First-principles data

crystal, case, functional, remark, E_def(surface) [eV], adsorbate strain energy (distortion/interaction analysis) [eV], E_int between the deformed adsorbate and surface [eV], "E_ads,nl (nonlocal dispersion part of the adsorption energy) [eV]", ΔZPVE upon adsorption [eV], highest-frequency harmonic mode of the adsorbate [cm-1]
"HCHO on clean NiSi(010) (Pnma setting, b the shortest axis)", molecularly adsorbed at 0.89 per nm², r2SCAN+rVV10, "the thin slab distorts; the surface is metastable, as it has a lower form", 0.28, 2.52, -5.55, -0.19, 0.10, 3053